First-principles data

tetragonal CdSn2Te3 in I4/mmm, Te_Sn^0 defect, 30 atoms per supercell, pure elements as reference by hybrid DFT (HSE06) (remark: doubtful: it includes the strain energy of another functional's geometry) -> ΔEf 1.09 eV
trigonal BaBe2ZnB2O6F2 in P-3, B_Be^0 defect, 42 atoms per supercell, pure elements as reference by r2SCAN+rVV10 -> ΔEf 4.99 eV
monoclinic CaSb3 in C2/m, O_i^0 defect, in the antimony-rich limit, using a cell of 32 atoms by hybrid DFT (HSE06) (remark: doubtful: it includes the strain energy of another functional's geometry) -> ΔEf -2.77 eV
monoclinic ordered CuGaSe0.5Te1.5 in C2, V_Se^0 defect, 32 atoms per supercell, pure elements as reference by vdW-DF (remark: doubtful: it includes the strain energy of another functional's geometry) -> ΔEf 2.01 eV
tetragonal Pt5ZnAs in P4/mmm, Pt_i^0 defect, 28 atoms per supercell, pure elements as reference by hybrid DFT (HSE06) (remark: doubtful: it includes the strain energy of another functional's geometry) -> ΔEf 2.51 eV
rhombohedral thallium arsenic selenide (Tl3AsSe3) in R3m, Se_i^0 defect, 28 atoms per supercell, pure elements as reference by DFT (r2SCAN) -> ΔEf 0.61 eV
NiAgS4 in P2/c, neutral Ag vacancy, 24-atom cell, from the pure elements by DFT-PBEsol -> ΔEf 0.75 eV
triclinic Ga4Al2AsSb5 in P1, Sb_Al^0 defect (site 2 of 2), 36 atoms per supercell, pure elements as reference by PET-OMat-S (machine-learned potential) -> ΔEf 1.60 eV
Ca2Pt3AuGe4 in P-4m2, neutral B interstitial, 30-atom cell, from the pure elements by OFR2 (remark: doubtful: it includes the strain energy of another functional's geometry) -> ΔEf 1.99 eV
orthorhombic La3Pd in Cmcm, La_Pd^0 defect, in the palladium-rich limit, using a cell of 24 atoms by MACE-MPA-0 (machine-learned potential) -> ΔEf 2.87 eV
orthorhombic Zn2HfO4 in Imma, V_Zn^0 defect (4-fold site), 28 atoms per supercell, pure elements as reference by DFT (LDA) -> ΔEf 6.26 eV
cubic Ir7Al in Fm-3m, V_Ir^0 defect (next to 12 Ir), in the aluminum-rich limit, using a cell of 32 atoms by revTPSS (remark: doubtful: it includes the strain energy of another functional's geometry) -> ΔEf 2.87 eV
monoclinic Sn5Ge7 in P2, V_Sn^0 defect (site 4 of 4), in the tin-rich limit, using a cell of 24 atoms by DFT-PBEsol -> ΔEf 2.35 eV
tetragonal TiCu2Al in P4mm, V_Al^0 defect (site 1 of 3), 48 atoms per supercell, pure elements as reference by SOGGA (remark: doubtful: it includes the strain energy of another functional's geometry) -> ΔEf 2.38 eV
tetragonal Mg3Pt12Bi in P4/mmm, V_Pt^0 defect (site 5 of 5), 32 atoms per supercell, pure elements as reference by hybrid DFT (HSE06) (remark: doubtful: it includes the strain energy of another functional's geometry) -> ΔEf 0.99 eV
tetragonal La2Ir3RhSi4 in P-4m2, Ir_Rh^0 defect, 40 atoms per supercell, pure elements as reference by PET-MAD-S 1.6 (machine-learned potential) -> ΔEf 0.05 eV
monoclinic barium metaniobate (BaNb2O6) in C2/m, Cu_i^0 defect, 27 atoms per supercell, pure elements as reference by MACE-MPA-0 (machine-learned potential) -> ΔEf 2.09 eV
orthorhombic In4Ga3P6As in Imm2, V_In^0 defect (site 2 of 4), 28 atoms per supercell, pure elements as reference by DFT (r2SCAN) -> ΔEf 4.61 eV
tetragonal SrZnSb2 in I4/mmm, V_Sr^0 defect, 40 atoms per supercell, pure elements as reference by r2SCAN+SOC (remark: doubtful: it includes the strain energy of another functional's geometry) -> ΔEf 3.29 eV
Nb2WMoSe8 in P-6m2, neutral F interstitial, 36-atom cell, from the pure elements by r2SCAN+D3(BJ)-ATM (remark: doubtful: it includes the strain energy of another functional's geometry) -> ΔEf -1.05 eV
triclinic NaBH3 in P-1, B_i^0 defect, 60 atoms per supercell, pure elements as reference by DFT-PBEsol -> ΔEf 3.07 eV
MoNi7 in P-6m2, neutral Mo-on-Ni antisite (site 3 of 3), 24-atom cell, Mo-rich by hybrid DFT (HSE06) (remark: doubtful: it includes the strain energy of another functional's geometry) -> ΔEf 0.30 eV
trigonal ordered Hf0.75Ti0.25Se2 in P-3m1, Ti_i^0 defect, 36 atoms per supercell, pure elements as reference by PET-OMAD-S+D3(BJ) (machine-learned potential) -> ΔEf -1.53 eV
monoclinic YSc5AlN7 in Cm, V_Sc^0 defect (site 4 of 5), 42 atoms per supercell, pure elements as reference by DFT (r2SCAN) -> ΔEf 9.96 eV